Simulation summary

[PBEsol+DMFT] cubic Mn3SnC in Pm-3m, N_C, 1 out of 7: largest lasting magnetic moment of any d shell in the paramagnetic regime = 1.303 μ_B, largest instantaneous d-electron local moment = 2.304 μ_B
[PBEsol+DMFT] hexagonal MgRh6Si4 in P-6m2, Ge_Si (9-fold site), 1 out of 12: largest lasting magnetic moment of any d shell in the paramagnetic regime = 0.043 μ_B, largest instantaneous d-electron local moment = 1.161 μ_B
[PBEsol+DMFT] CuAu-type NiPt, Cd_Pt, dopant: Cd, 6.25%: largest lasting magnetic moment of any d shell in the paramagnetic regime = 0.317 μ_B, largest instantaneous d-electron local moment = 1.062 μ_B
[PBEsol+DMFT] tetragonal Ti2Ir2Co2ZnGa in P-4m2, Mg_Ti (site 2 of 2), 1 out of 8: largest lasting magnetic moment of any d shell in the paramagnetic regime = 0.316 μ_B, largest instantaneous d-electron local moment = 1.560 μ_B